At the PBEsol level, Al$_{3}$PtNi$_{4}$ [No. 123] shows an E$_{f}$ of -0.61 eV per atom.

At the PBEsol level, Mn3Cu2Ag3 [Immm] shows a net magnetization of 1.48 μ_B/atom.